{"formula": "amorphous HfO2 with 6.7×10¹⁴ OH/cm²", "case": "reaction [C4H9S]* + Y(MeCp)3 → MeCp* + [C4H9S]Y(MeCp)2 (Y(MeCp)3 = tris(methylcyclopentadienyl)yttrium) at a full inhibitor layer of butanethiol (bound by BuSH + OH* → C4H9S* + H2O; 3.3 per nm²), less one molecule per cell,, 1.19 nm² supercell, gas pressure 10 Pa", "xc": "transition-state theory on ωB97M-V//r2SCAN+rVV10", "remark": "not checked against measurements; from a constrained structure, not a true saddle; one patch of a glass that a learned potential made; the constraint may raise the top; the products lie above the transition state; with estimated vibrations", "lg(k/s⁻¹) for the reaction starting from the adsorbed state, 250 °C": -10.2}
{"formula": "α-cristobalite SiO2(101) with 4.9 Si-H per nm²", "case": "reaction Si-H* + Ru(PhEt)(Et-chd) → Si-Ru(Et-chd)(PhEt·H)* (Ru(PhEt)(Et-chd) = (1-ethyl-1,4-cyclohexadiene)(ethylbenzene)ruthenium), 1.63 nm² cell, gas at 10 Pa", "xc": "transition-state theory on ωB97M-V//r2SCAN+rVV10", "remark": "r2SCAN+rVV10 missed its lab check on sticking probabilities; a lower path may exist; with estimated vibrations", "lg(k/s⁻¹) for the reaction starting from the adsorbed state, 250 °C": -1.5}
{"formula": "clean W(110) surface", "case": "reaction [C2H5S]* + HfCl4 → Cl* + [C2H5S]HfCl3* at a full inhibitor layer of ethanethiol (bound by EtSH → C2H5S* + ½ H2; 6.1 per nm²), less one molecule per cell,, 1.48 nm² supercell, gas pressure 10 Pa", "xc": "transition-state theory on rev-vdW-DF2//r2SCAN+rVV10", "remark": "not checked against measurements; from a constrained structure, not a true saddle; the top may be a constrained point on the way into the layer; with estimated vibrations", "lg(k/s⁻¹) for the reaction starting from the adsorbed state, 250 °C": 6.7}